Simulation summary

RPBE on rescaled rev-vdW-DF2 geometries run on subsurface interstitial C under the Ir(111) surface, 1.7 C atoms/nm², most stable site up to 2.15 Å deep (remark: the same calculation in rev-vdW-DF2 missed its lab check on pure metals) finished: reaction energy for CH4(g) → C(absorbed) + 2 H2(g) (negative if exothermic) = 3.15 eV, energy relative to adsorbed C = 1.41 eV
BEEF-vdW on rescaled rev-vdW-DF2 geometries run on interstitial H in the subsurface of Si-terminated CoSi2(111), H in its lowest-energy position at depths up to 2.58 Å, 2.0 atoms nm⁻² (remark: the same calculation in rev-vdW-DF2 missed its lab check on pure metals; the thin clean slab is slightly more stable with its upper planes slid) finished: hydrogen absorption energy E_abs referenced to gas-phase 1/2 H2 (negative values are exothermic) = 0.95 eV, energy relative to adsorbed H = 1.16 eV
BEEF-vdW on rescaled rev-vdW-DF2 geometries run on subsurface boron occupying an interstitial position in Rh(111), 1.8 B nm⁻², minimum-energy site for 2.15 Å ≤ depth ≤ 4.3 Å (remark: the same calculation in rev-vdW-DF2 missed its lab check on pure metals) finished: ΔE_abs for BH3(g) → B(abs) + 3/2 H2(g) (negative if exothermic) = -1.11 eV, energy relative to adsorbed B = -0.09 eV
rev-vdW-DF2 run on subsurface oxygen occupying an interstitial position in Cu(111), 2.0 O nm⁻², minimum-energy site for 2.15 Å ≤ depth ≤ 4.3 Å (remark: this method missed its lab check on pure metals) finished: O incorporation energy referenced to gaseous H2O minus H2 (negative means exothermic) = 2.35 eV, energy relative to adsorbed O = 1.68 eV
RPBE on rescaled rev-vdW-DF2 geometries run on subsurface boron occupying an interstitial position in Ru(0001), B in its lowest-energy position at depths up to 2.15 Å, 1.7 atoms nm⁻² (remark: the same calculation in rev-vdW-DF2 missed its lab check on pure metals) finished: ΔE_abs for BH3(g) → B(abs) + 3/2 H2(g) (negative if exothermic) = -0.24 eV, energy relative to adsorbed B = 0.61 eV
rev-vdW-DF2 run on Cl at a subsurface interstitial site of the Al/Ir-terminated IrAl(110) surface, 2.0 Cl nm⁻², minimum-energy site for 2.15 Å ≤ depth ≤ 4.3 Å (remark: this method missed its lab check on pure metals; a whole plane shifted sideways, so it may depend on the slab's size) finished: E_abs of Cl (gas ref. HCl − 0.5 H2, exothermic negative) = 7.61 eV, energy relative to adsorbed Cl = 8.59 eV
RPBE on rescaled rev-vdW-DF2 geometries run on subsurface interstitial Si under the Al-terminated θ-CuAl2(001) surface, 1.4 Si atoms/nm², most stable site 2.15 to 4.3 Å deep (remark: the same calculation in rev-vdW-DF2 missed its lab check on pure metals; a whole plane shifted sideways, so it may depend on the slab's size; metastable, as a structure with a displaced host atom lies lower) finished: absorption energy (Si taken from solid Si, negative if exothermic) = 1.80 eV, energy relative to adsorbed Si = 1.83 eV
RPBE on rescaled rev-vdW-DF2 geometries run on interstitial N in the subsurface of Si-terminated NiSi2(111), 2.0 N nm⁻², minimum-energy site for 2.58 Å ≤ depth ≤ 5.16 Å (remark: the same calculation in rev-vdW-DF2 missed its lab check on pure metals; a whole plane shifted sideways, so it may depend on the slab's size) finished: ΔE_abs for NH3(g) → N(abs) + 3/2 H2(g) (negative if exothermic) = 2.56 eV, energy relative to adsorbed N = 0.78 eV
RPBE on rescaled rev-vdW-DF2 geometries run on subsurface N interstitial at the Si-terminated (112) surface of tetragonal WSi2, 1.2 N nm⁻², minimum-energy site for 2.15 Å ≤ depth ≤ 4.3 Å (remark: the same calculation in rev-vdW-DF2 missed its lab check on pure metals) finished: ΔE_abs for NH3(g) → N(abs) + 3/2 H2(g) (negative if exothermic) = 3.16 eV, energy relative to adsorbed N = 2.91 eV
rev-vdW-DF2 run on F at a subsurface interstitial site of the Al/Sc-terminated Al3Sc(111) surface, 1.1 F nm⁻², minimum-energy site for 2.15 Å ≤ depth ≤ 4.3 Å (remark: this method missed its lab check on pure metals) finished: E_abs of F (gas ref. HF − 0.5 H2, exothermic negative) = 0.33 eV, energy relative to adsorbed F = 2.13 eV
r2SCAN+rVV10 on rescaled rev-vdW-DF2 geometries run on O at a subsurface interstitial site of the Al/Ni-terminated NiAl(110) surface, 1.4 O nm⁻², minimum-energy site for 2.15 Å ≤ depth ≤ 4.3 Å (remark: the same calculation in rev-vdW-DF2 missed its lab check on pure metals) finished: O incorporation energy referenced to gaseous H2O minus H2 (negative means exothermic) = 1.41 eV, energy relative to adsorbed O = 2.27 eV
BEEF-vdW on rescaled rev-vdW-DF2 geometries run on interstitial H in the subsurface of Al-terminated Al3Ti(110), H in its lowest-energy position at depths up to 2.15 Å, 1.4 atoms nm⁻² (remark: the same calculation in rev-vdW-DF2 missed its lab check on pure metals) finished: hydrogen absorption energy E_abs referenced to gas-phase 1/2 H2 (negative values are exothermic) = 0.31 eV, energy relative to adsorbed H = 0.32 eV
r2SCAN+rVV10 on rescaled rev-vdW-DF2 geometries run on subsurface carbon occupying an interstitial position in Pd(100), 1.6 C nm⁻², minimum-energy site for 2.15 Å ≤ depth ≤ 4.3 Å (remark: the same calculation in rev-vdW-DF2 missed its lab check on pure metals) finished: reaction energy for CH4(g) → C(absorbed) + 2 H2(g) (negative if exothermic) = 1.60 eV, energy relative to adsorbed C = 0.76 eV
r2SCAN+rVV10 on rescaled rev-vdW-DF2 geometries run on B at a subsurface interstitial site of the Ni/Si-terminated NiSi(111) surface, axes b < a < c, 1.3 B atoms/nm², most stable site 2.15 to 4.3 Å deep (remark: the same calculation in rev-vdW-DF2 missed its lab check on pure metals) finished: ΔE_abs for BH3(g) → B(abs) + 3/2 H2(g) (negative if exothermic) = 0.71 eV, energy relative to adsorbed B = 1.81 eV
r2SCAN+rVV10 on rescaled rev-vdW-DF2 geometries run on subsurface hydrogen occupying an interstitial position in Al(111), 2.0 H nm⁻², minimum-energy site for 2.15 Å ≤ depth ≤ 4.3 Å (remark: the same calculation in rev-vdW-DF2 missed its lab check on pure metals) finished: hydrogen absorption energy E_abs referenced to gas-phase 1/2 H2 (negative values are exothermic) = 0.64 eV, energy relative to adsorbed H = 0.43 eV
BEEF-vdW on rescaled rev-vdW-DF2 geometries run on subsurface interstitial O under the Si-terminated Mo3Si(110) surface, 1.5 O atoms/nm², most stable site up to 2.15 Å deep (remark: the same calculation in rev-vdW-DF2 missed its lab check on pure metals) finished: O incorporation energy referenced to gaseous H2O minus H2 (negative means exothermic) = 2.46 eV, energy relative to adsorbed O = 3.00 eV
rev-vdW-DF2 run on subsurface interstitial H under the ferromagnetic Co(0001) surface, 2.1 H nm⁻², minimum-energy site for 2.15 Å ≤ depth ≤ 4.3 Å (remark: this method missed its lab check on pure metals) finished: hydrogen absorption energy E_abs referenced to gas-phase 1/2 H2 (negative values are exothermic) = 0.11 eV, energy relative to adsorbed H = 0.67 eV
BEEF-vdW on rescaled rev-vdW-DF2 geometries run on subsurface interstitial H under the Al-terminated γ-TiAl(110) surface, indices of the four-atom cell, 1.5 H atoms/nm², most stable site up to 2.15 Å deep (remark: the same calculation in rev-vdW-DF2 missed its lab check on pure metals) finished: hydrogen absorption energy E_abs referenced to gas-phase 1/2 H2 (negative values are exothermic) = 0.16 eV, energy relative to adsorbed H = 0.54 eV
r2SCAN+rVV10 on rescaled rev-vdW-DF2 geometries run on S at a subsurface interstitial site of Si-terminated C54-TiSi2(111), axes a < b < c, 1.5 S atoms/nm², most stable site 2.15 to 4.3 Å deep (remark: the same calculation in rev-vdW-DF2 missed its lab check on pure metals; the clean surface is partly reconstructed; metastable, as a structure with a displaced host atom lies over 1 eV lower) finished: S incorporation energy referenced to gaseous H2S minus H2 (negative means exothermic) = 4.25 eV, energy relative to adsorbed S = 5.57 eV
rev-vdW-DF2 run on interstitial B in the subsurface of Al-terminated RuAl(100), 1.4 B nm⁻², minimum-energy site for 2.15 Å ≤ depth ≤ 4.3 Å (remark: this method missed its lab check on pure metals) finished: ΔE_abs for BH3(g) → B(abs) + 3/2 H2(g) (negative if exothermic) = -0.12 eV, energy relative to adsorbed B = -0.71 eV
RPBE on rescaled rev-vdW-DF2 geometries run on interstitial C in the subsurface of Si-terminated PtSi(011), axes b < a < c, 1.3 C atoms/nm², most stable site 2.37 to 4.73 Å deep (remark: the same calculation in rev-vdW-DF2 missed its lab check on pure metals) finished: reaction energy for CH4(g) → C(absorbed) + 2 H2(g) (negative if exothermic) = 4.56 eV, energy relative to adsorbed C = 0.99 eV
BEEF-vdW on rescaled rev-vdW-DF2 geometries run on B at a subsurface interstitial site of the Co/Si-terminated CoSi(100) surface, B in its lowest-energy position at depths up to 2.15 Å, 1.3 atoms nm⁻² (remark: the same calculation in rev-vdW-DF2 missed its lab check on pure metals; the clean slab may be magnetic; a host atom moved far off its site; metastable, as a structure with a displaced host atom lies lower) finished: ΔE_abs for BH3(g) → B(abs) + 3/2 H2(g) (negative if exothermic) = 0.58 eV
RPBE on rescaled rev-vdW-DF2 geometries run on interstitial H in the subsurface of Sc-terminated ScSi(010), axes c < a < b, 1.7 H atoms/nm², most stable site 2.15 to 4.3 Å deep (remark: the same calculation in rev-vdW-DF2 missed its lab check on pure metals) finished: hydrogen absorption energy E_abs referenced to gas-phase 1/2 H2 (negative values are exothermic) = 0.01 eV, energy relative to adsorbed H = 0.24 eV
rev-vdW-DF2 run on subsurface interstitial H under the Al-terminated Al3Ta(110) surface, 1.4 H atoms/nm², most stable site 2.15 to 4.3 Å deep (remark: this method missed its lab check on pure metals) finished: hydrogen absorption energy E_abs referenced to gas-phase 1/2 H2 (negative values are exothermic) = 0.47 eV, energy relative to adsorbed H = 0.43 eV